First-principles data

1. Na2MgPb (P63/mmc), (0001) surface, ending in Na over MgPb: r2SCAN meta-GGA electron work function 2.2 eV
2. Sr2PtCuP2 (P-6m2), (10-11) surface, ending in half a plane of Sr over Cu: r2SCAN meta-GGA electron work function 2.5 eV
3. calcium palladium silicide CaPd<sub>2</sub>Si<sub>2</sub> (I4/mmm, No. 139), (103) surface, Pd-terminated, with Si beneath: r2SCAN meta-GGA electron work function 3.9 eV
4. MnP-type PdSn, (001) surface, Sn-terminated, with Pd beneath: r2SCAN meta-GGA electron work function 4.3 eV
5. intermetallic Sc<sub>3</sub>IrZn<sub>2</sub> (Cmmm, No. 65), (110) surface, Sc-terminated, with Zn, Sc and Ir beneath: r2SCAN meta-GGA electron work function 3.4 eV
6. B2 VMn, (110) surface, VMn-terminated, with VMn beneath: r2SCAN meta-GGA electron work function 4.5 eV
7. titanium sulfide TiS (P6<sub>3</sub>/mmc, No. 194), (10-11) surface, S-terminated, with Ti beneath: r2SCAN meta-GGA electron work function 4.3 eV
8. intermetallic MnFe<sub>6</sub>Ga (P-6m2, No. 187), (10-11) surface, terminated by 2 Fe, with 2 Fe and FeGa beneath: r2SCAN meta-GGA electron work function 4.1 eV
9. AgCu3F9 (P21/m), (10-2) surface, ending in 2 F over 2 F and AgF: r2SCAN meta-GGA electron work function 7.5 eV
10. CoFeY$_2$Ge$_2$C(001) (Cm), top layer YGe, then Fe: r2SCAN meta-GGA electron work function 3.2 eV
11. PtPb (P63/mmc), (10-11) surface, ending in Pb over Pt: r2SCAN meta-GGA electron work function 4.1 eV
12. Y6NiIn2 (P-62m), (11-20) surface, ending in 2 Y over NiIn2: r2SCAN meta-GGA electron work function 3.1 eV
13. lanthanum aluminum germanide LaAl<sub>2</sub>Ge<sub>2</sub> (P-3m1, No. 164), (10-10) surface, La-terminated, with AlGe beneath: r2SCAN meta-GGA electron work function 2.3 eV
14. B2 PdCu (Pm-3m), (111) surface, ending in half a plane of Pd over Cu: r2SCAN meta-GGA electron work function 4.7 eV
15. neodymium copper silicide NdCuSi (P6<sub>3</sub>/mmc, No. 194), (0001) surface, CuSi-terminated, with Nd beneath: r2SCAN meta-GGA electron work function 5.0 eV
16. lanthanum magnesium oxide La<sub>3</sub>MgO (Pm-3m, No. 221), (110) surface, LaMgO-terminated, with 2 La beneath: r²SCAN+rVV10 electron work function 2.7 eV
17. GdNi3 (R-3m), (0001) surface, ending in Ni over Gd: r2SCAN meta-GGA electron work function 3.6 eV
18. C15 PuNi<sub>2</sub>, (100) surface, Pu-terminated, with 2 Ni beneath: r2SCAN meta-GGA electron work function 2.8 eV
19. L11 PtAg, (10-11) surface, terminated by a half layer of Pt, with Ag beneath: r2SCAN meta-GGA electron work function 4.9 eV
20. intermetallic Y<sub>3</sub>Co<sub>3</sub>Al (Cmcm, No. 63), (001) surface, YCo-terminated, with Y beneath: r2SCAN meta-GGA electron work function 3.2 eV
21. palladium selenide PdSe (P4<sub>2</sub>/m, No. 84), (001) surface, terminated by 2 Se, with 3 Pd beneath: r2SCAN meta-GGA electron work function 5.5 eV
22. yttrium nickel silicide YNi<sub>6</sub>Si<sub>4</sub> (P-6m2, No. 187), (20-21) surface, Si-terminated, with Ni<sub>2</sub>Si<sub>2</sub> beneath: r2SCAN meta-GGA electron work function 4.4 eV
23. CaSc3(BO3)4 (R32), (01-12) surface, ending in O over ScBO (out of CaScB2O2), O and O: r2SCAN meta-GGA electron work function 6.0 eV
24. Fe2MnGe (P4/mmm), (100) surface, ending in FeMn over FeGe: r2SCAN meta-GGA electron work function 4.3 eV
25. YCo3 (R-3m), (01-12) surface, ending in 3 Co over Y: r2SCAN meta-GGA electron work function 3.5 eV
26. zirconium manganese silicide ZrMnSi<sub>2</sub> (Immm, No. 71), (001) surface, Si-terminated, with Si and 4 Mn beneath: r2SCAN meta-GGA electron work function 4.8 eV
27. intermetallic PdPtAgZn (P4mm, No. 99), (101) surface, terminated by a half layer of Pd, with Ag beneath: r2SCAN meta-GGA electron work function 4.7 eV
28. intermetallic Zr<sub>6</sub>ZnSn (Pm-3, No. 200), (100) surface, terminated by a half layer of Zr, with Zr<sub>2</sub>Zn beneath: r2SCAN meta-GGA electron work function 3.6 eV
29. lanthanum rhodium boride LaRh<sub>3</sub>B (Pm-3m, No. 221), (110) surface, LaRhB-terminated, with 2 Rh beneath: r2SCAN meta-GGA electron work function 2.8 eV
30. yttrium rhodium germanide YRhGe (Pnma, No. 62), (100) surface, Rh-terminated, with Ge beneath: r2SCAN meta-GGA electron work function 4.9 eV
31. TiW (Pmmn), (001) surface, ending in 2 Ti over TiW: r2SCAN meta-GGA electron work function 4.6 eV
32. intermetallic MgAg<sub>2</sub>Ga (Fm-3m, No. 225), (111) surface, terminated by a half layer of Mg, with Ag beneath: r2SCAN meta-GGA electron work function 3.7 eV